Computed values

According to TM, a neutral O vacancy (site 2 of 2) in RuAgO4 [C2/c] (24-atom cell, from the pure elements) (remark: doubtful: it includes the strain energy of another functional's geometry) has a formation energy of 2.09 eV.
According to SOGGA, the (110) MnP-type PdGe surface [Pnma] (7.6 Å film) has a calculated band gap of 0.00 eV.
According to HISS, the (11-20) FrKI2 surface [R-3m] (13.0 Å film) has a calculated Eg (direct) of 4.522 eV.
At the DFT-r2SCAN level, Zn2SnAs3 [Cc] shows a heat of formation of -0.19 eV per atom.
According to rVV10, Fe substituting for W in 2H-WSe2 [P63/mmc] (1 in 8) has a substitution energy E_sub of 1.83 eV.
According to DFT-PBEsol, Co on the Pt site (next to 3 In and 9 Pt) in Pt5In [P-62m] (6.67% Co) has a density of states N(E) averaged over approximately EF ± 0.4 eV of 0.962 states/eV per atom, a degree of spin polarisation around EF of -23.88 %, a cell spin magnetic moment of 3.2 Bohr magnetons and a largest on-site spin moment of 1.977 Bohr magnetons.
According to SevenNet-0+D3(BJ) (machine-learned potential), Hf2ZrSn2S10 [Cm] has an atomic volume of 21.7 Å^3/atom.
According to MACE-MPA-0 (machine-learned potential), CrPtNi3 [C2/m] has a lowest optical-branch frequency at the BZ center (negative for an imaginary mode) of 89.65 cm-1.
At the DD-r²SCANH level, a neutral Mg vacancy (site 1 of 2) in Mg2Sn3ZnO6 [Pm] (24-atom cell) (remark: doubtful: the moment doesn't fit the electron count, so bands are partly filled on this k-mesh) shows a calculated widest band gap in the vicinity of the Fermi level of 0.791 eV, a calculated energy gap between occupied and unoccupied states of 0.000 eV, a cell spin magnetic moment of 1.002 Bohr magnetons and a largest on-site spin moment of 0.206 Bohr magnetons.
At the rVV10 level, Cd on the Ge site in β-MoGe2 (1 in 18) (remark: doubtful: it includes the strain energy of another functional's geometry) shows a substitution energy E_sub of 1.14 eV.
At the PET-MAD-S 1.6 (machine-learned potential) level, Pb substituting for In in TiCu9In2 [R-3m] (1 in 8) shows a substitution energy E_sub of 0.79 eV.
According to DFT-r2SCAN, the (110) CsCl-type CaHg surface [Pm-3m] (13.1 Å film) has a mean nearest-neighbour (NN) spacing of 3.211 angstrom, a z_max − z_min of the slab's atomic positions of 10.65 angstrom and a shortest interatomic contact of 3.175 angstrom.
At the r²SCAN+rVV10 level, CuZn2Al [Pmmn] (remark: doubtful: it relaxed to a cell whose proportions differ from the given one's by over 8%) shows a density of states N(E) averaged over approximately EF ± 0.2 eV of 0.171 states/eV per atom.
According to r²SCAN+rVV10, the (110) YNiF5 surface [C2/c] (10.1 Å film) (remark: not the ground state) has a magnetic moment of 0.29 Bohr magnetons per atom.
At the DFT-HSE06 level, neutral Si on the Ge site in SnGe4SiN8 [I-4] (28-atom cell) shows a mean radial displacement of the defect's first coordination shell (positive outward) of -0.092 angstrom and a displacement d_max of the most displaced host atom of 0.105 angstrom.
At the DFT-PBEsol level, the (001) Hf2Au8Zn surface [Immm] (19.0 Å film) shows a density of states N(E) averaged over approximately EF ± 0.2 eV of 0.370 states/eV per atom.
According to AM05, Se on the P site (site 2 of 2) in Sc8P3S4 [C2/m] (1 in 6) (remark: doubtful: it includes the strain energy of another functional's geometry) has a substitution energy E_sub of -0.15 eV.
At the r²SCAN+SOC level, Sn on the As site in a sheet of Co2AsTe2 (1 in 7) (remark: doubtful: it includes the strain energy of another functional's geometry) shows a substitution energy E_sub of 0.66 eV.
According to PBEsol+DMFT, the (11-20) Ru2CoAg surface [P3m1] (5.4 Å film) has a long-time d-shell moment in the paramagnet (maximum over sites) of 1.202 Bohr magnetons, a maximum short-time (τ = 0) d-shell moment of 1.744 Bohr magnetons and a quasiparticle mass renormalization of 2.290.
At the DFT-PBEsol level, the (11-20) InCrO2 surface [R-3m] (9.0 Å film) shows a magnetic moment of 0.66 Bohr magnetons per atom.
At the vdW-DF-cx level, the (001) NbNiSi surface [Pnma] (14.0 Å film) (remark: doubtful: it includes the strain energy of another functional's geometry) shows an E_surf of 3.21 J/m^2.
At the DFT-HSE06 level, the (100) surface of Ni4ZnAl [C2/m] (7.6 Å film) shows a work function of 4.39 eV.
According to DFT-HSE06, the (010) double perovskite Sr2ScNbO6 surface [P21/c] (5.7 Å film) has an E_vac − E_CBM of 1.29 eV.
At the vdW-DF-cx level, the (0001) Ba3Sr3Ca surface [P63/m] (3.4 Å film) (remark: doubtful) shows a work function of 0.52 eV.